1. free-standing ZrO2 slab (parent phase: polar orthorhombic Pca21, orientation: (001), cation layers: 8), polar axis c, 1×2 cell, with 1 × (O²⁻ added on the positive face and O²⁻ taken off on the negative face) per 53 Å² cell: r²SCAN+rVV10 (remark: not checked against measurements; the k-mesh can miss a band edge) ionization energy (IE) of the surface toward which the polarization points 7.36 eV, IP on the negative side of the polarization 7.49 eV, electron affinity (positive polarization face) 4.04 eV, electron affinity of the negative polar surface 4.17 eV, calculated bandgap (counting any surface states) 3.32 eV
2. free-standing HfO2 slab (parent phase: polar orthorhombic Pca21, orientation: (001), cation layers: 6), polar axis c, with 2 NH3 taken up on each face per 26 Å² cell, faces named by its polarization as cut: r²SCAN+rVV10 (remark: not checked against measurements; the film left that phase as it relaxed, and what it became depends on the search; sensitive to the arrangement of H; the k-mesh can miss a band edge) ionization energy (IE) of the surface toward which the polarization points 4.34 eV, IP on the negative side of the polarization 4.33 eV
3. a free-standing (211) film of 3 cation layers cut from antipolar orthorhombic (Pbca) Hf0.5Zr0.5O2, indexed on a 10.0 × 5.2 × 5.1 Å cell, Hf and Zr in alternate planes, bare: one-shot HSE06 on r²SCAN+rVV10 orbitals and geometries (remark: this method missed its lab check; the k-mesh can miss a band edge) bulk-referenced ionization potential (average of the two surfaces) 8.24 eV